Simulation summary

Q: What does DFT (r2SCAN) give for the neutral V(Cu) defect in Ba2CuO2Cl (space group R-3m) (vs. pure elements, 24 atoms/cell) (remark: doubtful: it includes the strain energy of another functional's geometry)?
A: The formation energy is 2.22 eV.

Task: estimate the PBE+D3(BJ) result for a neutral Te-on-Bi antisite (site 3 of 3) in BiTe (space group P-3m1) (36-atom cell, Bi-rich) (remark: doubtful).
Answer: formation energy 0.47 eV

Q: What does PET-MAD-S 1.6 (machine-learned potential) give for a neutral Se vacancy (site 4 of 5) in a sheet of In4Ga2Se5S (36-atom cell, from the pure elements)?
A: The formation energy is 2.30 eV.

Task: estimate the DFT (PBE) result for the neutral Ru(La) defect in LaRu3C2 (space group P6/mmm) (vs. pure elements, 36 atoms/cell).
Answer: formation energy 2.64 eV

Task: estimate the DFT (PBE) result for the neutral Se(C) defect in ZnGeCSe (space group I2_12_12_1) (vs. pure elements, 32 atoms/cell) (remark: doubtful: it includes the strain energy of another functional's geometry).
Answer: formation energy 0.84 eV

Task: estimate the MACE-MPA-0+D3(BJ) (machine-learned potential) result for a neutral S-on-W antisite in a sheet of WSSe (36-atom cell, from the pure elements).
Answer: formation energy 3.84 eV

Task: estimate the MACE-MPA-0 (machine-learned potential) result for the neutral V(N) defect in In2NS (space group R-3m) (vs. pure elements, 28 atoms/cell).
Answer: formation energy -0.70 eV

Q: What does DFT (PBEsol) give for the neutral Mg(Zn) defect (site 2 of 2) in Mg3MnZn2O6 (space group P3m1) (vs. pure elements, 36 atoms/cell) (remark: not the ground state)?
A: The formation energy is -2.39 eV.

Task: estimate the DFT (PBE) result for a neutral B vacancy in Ni2B (space group I4/mcm) (24-atom cell, B-rich).
Answer: formation energy 1.21 eV

Q: What does DFT (PBE) give for the neutral Pt(Te) defect in Y2Pt2SiTe (space group R3m) (vs. pure elements, 24 atoms/cell) (remark: doubtful: it includes the strain energy of another functional's geometry)?
A: The formation energy is 1.63 eV.

Task: estimate the DFT (PBE) result for the neutral V(Si) defect in Pt3Pd3GeSi2 (space group P31m) (vs. pure elements, 27 atoms/cell).
Answer: formation energy 2.86 eV

Task: estimate the r²SCAN+SOC result for a neutral W vacancy in W2B (space group I4/mcm) (24-atom cell, B-rich) (remark: doubtful: it includes the strain energy of another functional's geometry).
Answer: formation energy 2.26 eV

Q: What does DFT (PBE) give for the neutral V(Y) defect in YGa3 (space group P6_3/mmc) (in the gallium-rich limit, using a cell of 24 atoms) (remark: doubtful: it includes the strain energy of another functional's geometry)?
A: The formation energy is 0.52 eV.

Task: estimate the DFT-LDA result for a neutral As-on-Sb antisite (site 3 of 5) in Ga3Al3AsSb5 (space group P1) (24-atom cell, from the pure elements).
Answer: formation energy -0.48 eV

Q: What does DFT (PBEsol) give for the neutral V(Zn) defect in MgCd2ZnS4 (space group P3m1) (vs. pure elements, 32 atoms/cell)?
A: The formation energy is 4.04 eV.

Q: What does DFT (PBE) give for the neutral V(O) defect (site 2 of 4) in SnSiO4 (space group P2_1) (vs. pure elements, 24 atoms/cell) (remark: doubtful: it includes the strain energy of another functional's geometry)?
A: The formation energy is 3.30 eV.

Task: estimate the DFT (PBEsol) result for the neutral V(Al) defect in Al2NP (space group R-3m) (vs. pure elements, 28 atoms/cell).
Answer: formation energy -1.18 eV

Q: What does rSCAN give for the neutral V(Ba) defect in tetragonal perovskite barium titanate (vs. pure elements, 30 atoms/cell) (remark: doubtful: it includes the strain energy of another functional's geometry)?
A: The formation energy is 9.97 eV.

Task: estimate the PET-MAD-S 1.6 (machine-learned potential) result for the neutral V(Se) defect in Tl2Ga2SeTe3 (space group Fmm2) (vs. pure elements, 32 atoms/cell).
Answer: formation energy 2.63 eV

Q: What does DFT (PBEsol) give for the neutral V(Zr) defect in ZrTaC2 (space group R-3m) (vs. pure elements, 28 atoms/cell)?
A: The formation energy is 6.58 eV.

Task: estimate the PET-OMat-S (machine-learned potential) result for a neutral H interstitial in ZnSnN2 (space group R3m) (28-atom cell, from the pure elements).
Answer: formation energy -0.38 eV

Task: estimate the DFT (PBEsol) result for the neutral S(Ni) defect in nickel(II) sulfide (NiS) (space group P-3m1) (in the nickel-rich limit, using a cell of 36 atoms) (remark: doubtful: it includes the strain energy of another functional's geometry).
Answer: formation energy 3.14 eV

Q: What does DFT (PBEsol) give for a neutral W vacancy in Ta2W2CN (space group P2/m) (24-atom cell, from the pure elements)?
A: The formation energy is 2.01 eV.

Task: estimate the DFT (r2SCAN) result for the neutral V(O) defect (site 7 of 8) in HfZr2TiO8 (space group Cm) (vs. pure elements, 36 atoms/cell).
Answer: formation energy 6.37 eV